First-principles data

r2SCAN meta-GGA run on Na3Mn2BiO6 (C2), +1.5% biaxial strain in the (001) plane finished: longest O bond length in the first coordination shell = 2.014 Å, strain component in the direction normal to (001) = -0.844 %
r2SCAN meta-GGA run on Bi2TeO6 (#64), (100) biaxial strain, ε = -2% finished: longest O bond length in the first coordination shell = 2.322 Å, strain component in the direction normal to (100) = 1.359 %
rVV10 run on C10H24P2O4 (#12), uniaxial strain ∥ [001]: -2% finished: longest O bond length in the first coordination shell = 1.269 Å, average transverse strain = 1.046 %
rVV10 run on C11H17NO3 (P1), at 2 GPa finished: longest O bond length in the first coordination shell = 1.449 Å, relative change in volume ΔV/V0 = -10.31 %